Calculated properties

Hf2TiN3 (space group C2/m, #12), chemically ordered, C2/m by r2SCAN (remark: doubtful: it includes the strain energy of another functional's geometry) => heat of formation -1.97 eV/atom
Y2ScInN4 (space group I-4m2) by PBEsol => heat of formation -1.37 eV/atom
V3InGa2 (space group Pbcm, #57) by PBE => heat of formation 0.04 eV/atom
ZrTiCo2P2 (space group P-4m2) by LDA => heat of formation -1.09 eV/atom
GeSi7 (space group Cm, #8) by PBEsol => heat of formation 0.02 eV/atom
LaBiV2O8 (space group I-4m2, #119) by PBEsol => heat of formation -2.58 eV/atom
InScO3 (space group P3m1, #156) by r2SCAN (remark: doubtful: it includes the strain energy of another functional's geometry) => heat of formation -2.63 eV/atom
Cs2ZrF6 (space group P-3m1, #164) by PBEsol (remark: doubtful) => heat of formation -3.44 eV/atom
Ga3Ge2 (space group R-3m, #166) by rev-vdW-DF2 (remark: doubtful: it includes the strain energy of another functional's geometry) => heat of formation 0.12 eV/atom
TaWTe4 (space group P-6m2, #187) by rev-vdW-DF2 => heat of formation -0.17 eV/atom
Fe3Ge (space group Pm-3m) by PBE => heat of formation -0.10 eV/atom
Pr3InO (space group Pm-3m) by MACE-MPA-0 (machine-learned potential) => heat of formation -1.45 eV/atom
Li4Au2CdSn (space group R3m, #160) by MACE-MPA-0 (machine-learned potential) => heat of formation -0.48 eV/atom
HfZrO4 (space group I41/a, #88) by r2SCAN => heat of formation -3.83 eV/atom
Cu3PAs (space group P-6m2, #187) by PET-MAD-S 1.6 (machine-learned potential) => heat of formation 0.15 eV/atom
Zn6S5Se (space group P3m1) by LAK (remark: doubtful: it includes the strain energy of another functional's geometry) => heat of formation -1.06 eV/atom